Computed values

Within DFT (r2SCAN), a (010) slab of La2I5 (#11) (8.6 Å film) is found to have a calculated lowest direct bandgap of 0.366 eV. Within hybrid DFT (HSE06), a (001) slab of CaCO3 (#2) (6.2 Å film) is found to have a calculated lowest direct bandgap of 6.182 eV. Within HSE12, a nanosheet of InNbO3 (#148) (2 layers) is found to have a calculated lowest direct bandgap of 2.070 eV. A (11-20) slab of Hg2ZnSe3 (#156) (4.2 Å film) was studied in hybrid DFT (HSE06), where its calculated lowest direct bandgap equals 2.261 eV. A (11-20) slab of ordered Cd0.5Hg0.5S0.5Se0.5 (#156) (4.2 Å film) was studied in hybrid DFT (HSE06), where its calculated lowest direct bandgap equals 2.720 eV. Within DFT (LDA), a (11-20) slab of ScInSe2 (#166) (9.6 Å film) is found to have a calculated lowest direct bandgap of 0.556 eV. Within HISS+SOC, a (001) slab of YAgSnTe3 (#11) (9.4 Å film) is found to have a calculated lowest direct bandgap of 2.126 eV. Within DFT (r2SCAN), a (100) slab of HgGeSe (#31) (9.7 Å film) is found to have a calculated lowest direct bandgap of 1.228 eV. Within DFT (PBEsol), a (010) slab of LaCoC2 (#9) (10.8 Å film) (remark: doubtful: the gap is so narrow that the bands may be crossed or inverted) is found to have a calculated lowest direct bandgap of 0.213 eV. Within HISS+SOC, the (100) surface of LaCoN3 (P-1) (8.1 Å film) is found to have a calculated lowest direct bandgap of 2.175 eV. Within HISS, a (11-20) slab of Ga4BAs3Sb2 (#160) (8.0 Å film) is found to have a calculated lowest direct bandgap of 1.572 eV. Within HSE06@PBE, Sn3Se2S4 (P-1) is found to have a calculated lowest direct bandgap of 1.948 eV. K2AgVS4 (Fddd) was studied in DFT (r2SCAN), where its calculated lowest direct bandgap equals 1.630 eV. A (11-20) slab of KCaBiI6 (#149) (3.9 Å film) was studied in HSE12s, where its calculated lowest direct bandgap equals 2.892 eV. Within HISS, the (100) surface of Ag2InBS4 (I-4) (13.9 Å film) is found to have a calculated lowest direct bandgap of 2.864 eV. Within DFT (PBEsol), a (110) slab of Fr2KAlCl6 (#225) (15.0 Å film) is found to have a calculated lowest direct bandgap of 4.093 eV. ordered Sn0.2Ge0.4Si0.4 (#12) was studied in HSE03, where its calculated lowest direct bandgap equals 0.677 eV. Within HSE06@PBE, the (001) surface of KSbF6 (Fm-3m) (4.5 Å film) is found to have a calculated lowest direct bandgap of 7.956 eV. GaBN2 (P3m1) was studied in AM05, where its calculated lowest direct bandgap equals 3.635 eV. A (110) slab of KHfO3 (#15) (7.7 Å film) was studied in DFT (r2SCAN), where its calculated lowest direct bandgap equals 3.567 eV. Within DFT (PBEsol), the (11-20) surface of CsCaSbBr6 (P312) (11.0 Å film) is found to have a calculated lowest direct bandgap of 2.552 eV. Within hybrid DFT (HSE06), the (001) surface of CsO4Br (I41/amd) (11.1 Å film) is found to have a calculated lowest direct bandgap of 5.962 eV. Within hybrid DFT (HSE06), a (100) slab of RbK2I3 (#71) (10.0 Å film) is found to have a calculated lowest direct bandgap of 4.388 eV. The (110) surface of Rb2AgRhCl6 (Fm-3m) (10.5 Å film) was studied in hybrid DFT (HSE06), where its calculated lowest direct bandgap equals 1.647 eV. Within hybrid DFT (HSE06), the (10-10) surface of Cd3SSe2 (P63mc) (11.0 Å film) is found to have a calculated lowest direct bandgap of 2.044 eV. Within HISS+SOC, Ba7Sb4O (#12) is found to have a calculated lowest direct bandgap of 1.808 eV. The (100) surface of Mg2AgGaSe4 (I-42m) (6.0 Å film) was studied in HISS, where its calculated lowest direct bandgap equals 2.659 eV. The (11-20) surface of BaTaRhO6 (P312) (5.3 Å film) was studied in hybrid DFT (HSE06), where its calculated lowest direct bandgap equals 2.171 eV and its maximum spin magnetic moment on a single atom equals 0.000 Bohr magnetons. Within hybrid DFT (HSE06), a (11-20) slab of CdInPSe (#160) (8.4 Å film) is found to have a calculated lowest direct bandgap of 2.076 eV. Within DFT (PBEsol), a (11-20) slab of Sr2BiI (#166) (7.3 Å film) is found to have a calculated lowest direct bandgap of 0.302 eV. Within evGW0@r²SCAN, hexagonal LaH3O3 (#176) is found to have a calculated lowest direct bandgap of 6.062 eV. A (110) slab of Pb3Sn2SeTe4 (#139) (6.3 Å film) was studied in optB88-vdW, where its calculated lowest direct bandgap equals 0.803 eV.